First-principles data

AlMo$_{3}$(211) surface (No. 223), outer planes as cut: Mo2/Mo2/Al2Mo2/Mo2 at depths of 0.0/1.0/1.5/2.0 Å by rev-vdW-DF2 (remark: not checked against measurements) => WF 4.02 eV
aqueous reaction Sn(OH)$_{3}$-OSi(OH)$_{3}$ + F⁻ (Sn–O cleavage, Sn silicate cluster model), 3 additional explicit waters, etchant concentration 1 mol/L, via initial coordination of the entering group to the metal by PBE0-D3(BJ)/SMD//B3LYP-D4 (remark: this method missed its lab check; the change with temperature is unreliable; the metal has fewer neighbors than in many solids, so may react far more easily than its film; the metal may hold too few waters; ωB97M-V's barriers on metals are below measured ones; forms with a further bridge, which can be much lower, were left out) => common logarithm of the transition-state theory (TST) rate per bond per second in 1 molar etchant at 80 °C 8.4
bare wurtzite ZnO(10-10), etch step COF2(g) → COF (on 1 O and 1 Zn) + F (on 2 Zn) (COF2 breaking its C-F bond), 1.34 nm² cell by rev-vdW-DF2//r²SCAN+rVV10 (remark: not checked against measurements; the path starts from an adduct; the saddle covers only a later part of the step; the saddle covers only part of the step) => E$_{a}$,rev 1.05 eV
polar o-HfO$_{2}$ with 6.25% of the cations replaced by Ti, uniform switching with polar-spacer interchange, (001) film, ε$_{biax}$ = -1%, one quasirandom Hf$_{30}$Ti$_{2}$O$_{64}$ cell by DFT (LDA) (remark: the same calculation in r2SCAN+rVV10 missed its lab check; real films switch at far lower fields) => intrinsic coercive field from the maximum slope of the switching path, forward 19.3 MV/cm, intrinsic E$_{c}$ from the steepest slope of the path (backward) 19.3 MV/cm
fourth intermediate in the aqueous cleavage of the Si-N bond of Si(OSiH3)2(NH2)-NHSiH3 (a cluster model of silicon oxynitride) by HF2⁻, 3 further explicit waters, etchant at 1 mol/L, associative path; at this point: adduct by B3LYP-D4/C-PCM => length of the Si–N bond to the leaving group 2.026 angstrom
bare W(110), reaction SiMe(NMe2)3 → C7H20N3Si* + H* (by C-H scission; SiMe(NMe2)3 = tris(dimethylamino)(methyl)silane), 1.13 nm² cell, gas at 10 Pa by transition-state theory on optB88-vdW//r²SCAN+rVV10 (remark: r2SCAN+rVV10 missed its lab check on sticking probabilities; a lower path may exist; assumes that the H is carried off; with estimated vibrations) => base-10 logarithm of the per-site net rate in s⁻¹ at 150 °C, assuming no competing reactions 4.3, base-10 logarithm of the per-site net rate in s⁻¹ at 250 °C, assuming no competing reactions 4.2, base-10 logarithm of the per-site net rate in s⁻¹ at 350 °C, assuming no competing reactions 3.8, base-10 logarithm of the per-site net rate in s⁻¹ at 450 °C, assuming no competing reactions 2.7
PH3 adsorbed on hydroxylated monoclinic HfO2(001), with 7.6 bridging OH per nm², coverage 0.95 per nm², intact by rev-vdW-DF2//r²SCAN+rVV10 (remark: not checked against measurements) => adsorption energy, defined as E(adsorbate/surface) − E(surface) − E(free adsorbate) -0.46 eV
silanol-terminated SiO$_{2}$ (α-cristobalite, (101) face) with 4.9 single ≡Si–OH sites per nm², surface O atom (bonded to Si, and to Si of the adsorbate; 0.1 Å above the adsorbate-free surface's top heavy atom) beside the adsorbed product of the step O-SiH2(NEt2)* + H → O-SiH(NEt2)* + H2 (earlier: SiH2(NEt2)2 binds at O-H and loses NEt2 as HNEt2), surface concentration Γ = 0.61 nm⁻² by r²SCAN on r²SCAN+rVV10 geometries (remark: the product may have lower forms) => Bader charge on O in the ground state -1.63 e, Bader charge on O in the core-hole state, including the charge of the hole -0.92 e
Pd2Si (P-62m), interstitial O, most stable site, O next to 2 Si, host Si displaced off the lattice sites by DFT-r2SCAN => partial charge on oxygen from Bader analysis -1.58 e, QTAIM atomic basin volume of O 10.6 Å^3
SnO2 (P42/mnm) with Ta on 2.08% of the Sn sites (5.7×10²⁰ cm⁻³), periodic array of neutral dopants, at the undoped r2SCAN lattice, no spin-orbit coupling by LAK on r²SCAN geometries (remark: the same calculation in HSE06 missed its lab check) => Fermi level position above the VBM 3.077 eV, shift of the absorption edge to higher energy 1.021 eV, m*$_{opt}$ (electrons) 0.356 m₀, bare free-carrier plasmon energy 1.49 eV
wurtzite GaN with Yb on 8.33% of the cation sites, stress-free, one quasi-random Ga44Yb4N48 cell by r²SCAN+rVV10 (remark: not checked against measurements) => thickness-extensional coupling factor squared, k_t² 3.3 %
reaction Al(C2H5)2(Cp)* → Al(C2H5)(Cp)* + C2H5* on Al/Ni-terminated NiAl(110) by harmonic transition-state theory on rev-vdW-DF2 (remark: this method missed its lab check on barriers) => log₁₀ of the forward rate constant k$_{f}$ (s⁻¹) at 200 °C 9.1, log₁₀ of the forward rate constant k$_{f}$ (s⁻¹) at 300 °C 9.8, log₁₀ of the forward rate constant k$_{f}$ (s⁻¹) at 400 °C 10.3, log10(k$_{rev}$/s⁻¹) at 300 °C, per site at unit coverages 9.3, log₁₀ of the surface reaction probability per collision from the gas phase at 300 °C 0.0
wurtzite Al$_{0.67}$Sc$_{0.33}$N doped with Hf (12.5% of cation sites), charge-compensated by cation vacancies (4.17% of cation sites), stress-free, Al$_{24}$Sc$_{16}$Hf$_{6}$N$_{48}$ SQS supercell, one configuration, monodomain by DFT (LDA) (remark: not checked against measurements) => stiffness matrix element C11 276 GPa, stiffness matrix element C12 174 GPa, stiffness matrix element C13 142 GPa, stiffness matrix element C33 138 GPa, stiffness matrix element C44 116 GPa
amorphous In-Zn oxide (In:Zn = 1:3), O atom (bonded to 1 In and 3 Zn at 1.92 to 2.58 Å), defect-free, quenched sample 1 by DFT-r2SCAN (remark: such values missed their lab check; a learned potential made the glass) => ¹⁷O quadrupole coupling constant (C_Q) 4.00 MHz, EFG asymmetry parameter η 0.61
underdense amorphous InGaZnO$_{4}$ of density 5.53 g/cm³, O atom (bonded to 2 In and 2 Zn at 1.89 to 2.21 Å), pristine, quenched model 5 by LAK on r²SCAN geometries (remark: such values missed their lab check; a learned potential made the glass) => ¹⁷O quadrupole coupling constant (C_Q) 1.62 MHz
AlSb (F-43m), interstitial P by DFT-HSE06 (remark: a lower state may be missing; a further charge may be stable; this method missed its lab check) => most positive stable charge 1 e, lowest charge state that is stable -1 e
defective monoclinic Hf$_{0.25}$Zr$_{0.75}$O$_{2}$ (P21/c) containing non-charge-compensated O vacancies, 1.56% of O sites, fully relaxed, single Zr$_{24}$Hf$_{8}$O$_{63}$ SQS by r²SCAN+rVV10 => Bader charge of Hf (average) 2.72 e, Bader charge of Zr (average) 2.63 e, Bader charge of O (average) -1.35 e
CH4 adsorbed on Al/Co-terminated CoAl(110) by RPBE//rev-vdW-DF2 (remark: the same calculation in rev-vdW-DF2 missed its lab check) => energy of adsorption (negative = exothermic) 0.05 eV
rutile GeO2 (P42/mnm), N on O's site by G₀W₀@r²SCAN + r²SCAN relaxation energies (remark: the host's gap may be too narrow; not converged with the cell's size; not checked against measurements) => acceptor ionization energy (0/-1) 2.60 eV
gas-phase reaction LiF → Li + F by ωB97M-V//PBE0-D3(BJ) (remark: not checked against measurements) => bond dissociation enthalpy (BDE) at 298 K 570.8 kJ mol⁻¹, G(products) − G(reactants) at 298 K and 1 bar 542 kJ mol⁻¹, G(products) − G(reactants) at 500 K and 1 bar 522 kJ mol⁻¹, G(products) − G(reactants) at 700 K and 1 bar 501 kJ mol⁻¹
N vacancy in a sandwich of amorphous Al$_{2}$O$_{3}$ between TiN(001) electrodes, at a depth of 4.2 Å into the electrode from interface 1, bonded to 6 Ti, 8.6×10¹³ cm⁻² by DFT-PBEsol (remark: one site in one model; only its sign was checked against measurements) => ΔΦ$_{e}$, positive for increasing effective work function 0.02 eV
SiH$_{3}$⁺ + VCl$_{3}$ + 2e⁻ fragmentation channel of gas-phase V(SiH$_{3}$)Cl$_{3}$ under electron impact by B2GP-PLYP-D3(BJ)//ωB97X-D3(BJ) (remark: not checked against measurements; spin-contaminated) => 0 K thermochemical threshold energy 9.34 eV
amorphous Si$_{3}$N$_{4}$ film surface with NH$_{2}$ and NH site densities of 4.3 and 4.3 nm⁻², respectively, tetrakis(dimethylamido)molybdenum adsorbed, supercell area 1.16 nm², p$_{gas}$ = 10 Pa by transition-state theory on HSE06-D3(BJ)//r²SCAN+rVV10 (remark: not checked against measurements; one patch of a glass that a learned potential made; the reference surface relaxed to a lower form; the slab has a lower form) => log10 θ$_{eq}$ of the intact molecule at 250 °C, neglecting reactions -5.9
the gas-phase abstraction Ru(C2H5)Cp(CO)2 + H → Ru(CH3CH)Cp(CO)2 + H2 by transition-state theory with Eckart tunneling on PW6B95-D3(BJ)//ωB97X-D3(BJ) (remark: not checked against measurements) => log10 of the high-pressure-limit rate constant (cm³ molecule⁻¹ s⁻¹) at 100 °C -11.9, log10 of the high-pressure-limit rate constant (cm³ molecule⁻¹ s⁻¹) at 200 °C -11.7, log10 of the high-pressure-limit rate constant (cm³ molecule⁻¹ s⁻¹) at 300 °C -11.5, log10 of the high-pressure-limit rate constant (cm³ molecule⁻¹ s⁻¹) at 400 °C -11.4
the reaction cyclo[C(CH2CH3)CH2CH2CH2CH]* → cyclo[C(CH2CH3)CH2CH2CHCH]* + H* on Co(0001) by r²SCAN+rVV10//rev-vdW-DF2 (remark: not checked against measurements) => reaction energy relative to isolated adsorbed species, without coadsorbate interactions -0.10 eV
a-In–Ga–Zn–O with cation ratio In:Ga:Zn = 4:1:1, Ga atom (bonded to 5 O; 3.85 Å from the defect) at interstitial H (charge -1; as H on metal; nearest metals In at 1.9 Å, In at 2.2 Å, In at 2.5 Å, In at 2.6 Å and Zn at 3.2 Å) by LAK on r²SCAN geometries (remark: such values missed their lab check; a learned potential made the glass; usually not the lowest form at this charge; includes a lasting rearrangement of the glass) => ⁷¹Ga quadrupole coupling constant (C_Q) 8.2 MHz
the gas-phase dissociation InH(OH2) → InH + H2O by B2GP-PLYP-D3(BJ)//ωB97X-D3(BJ) (remark: not checked against measurements) => ΔE$_{diss}$(0 K) 0.26 eV
reaction HBr* → Br* + H* on Mo/N-terminated β-Mo2N(001) by harmonic transition-state theory on rev-vdW-DF2 (remark: this method missed its lab check on barriers; the saddle is mainly another motion than the bond's breaking) => log₁₀ of the forward rate constant k$_{f}$ (s⁻¹) at 200 °C 12.5, log₁₀ of the forward rate constant k$_{f}$ (s⁻¹) at 300 °C 12.6, log₁₀ of the forward rate constant k$_{f}$ (s⁻¹) at 400 °C 12.6, log10(k$_{rev}$/s⁻¹) at 300 °C, per site at unit coverages -6.9, log₁₀ of the surface reaction probability per collision from the gas phase at 300 °C 0.0
host O atom near the interface of a-Al$_{2}$O$_{3}$ on a-InGaZnO$_{4}$, 1.5 Å into the amorphous InGaZnO4 from interface 1, total charge +1, reaction: O-H → H on another O, sought towards the channel's middle by DFT-HSE06 (remark: one path at one site in one model; not checked against measurements) => activation barrier in the forward direction 0.64 eV, E$_{a}$,rev 0.21 eV, energy of reaction (final minus initial state) 0.43 eV
Ta(110) with Al in a quarter of its top layer by DFT-PBEsol (remark: the added element's arrangement is assumed) => WF 4.51 eV
amorphous In-Ga-Zn oxide (In:Ga:Zn = 5:1:3), O atom (bonded to 4 In; 3.83 Å from the defect) at interstitial H (charge -1; as a hydroxyl; nearest metals Zn at 2.3 Å, Zn at 2.6 Å, Zn at 2.6 Å, In at 2.7 Å and Ga at 3.0 Å) by HSE06 on r²SCAN geometries (remark: such values missed their lab check; a learned potential made the glass; it may ionize in a larger cell; metals trap two of the electrons, and in HSE06 such forms are almost never as stable as charge +1) => ¹⁷O quadrupole coupling constant (C_Q) 2.14 MHz
elementary step SiI$_{3}$* + * → SiI$_{2}$* + I* on Mo$_{3}$Si(110) with Si termination by RPBE//rev-vdW-DF2 => E$_{TS}$ − E$_{IS}$, with the adsorbed reactant as initial state 0.18 eV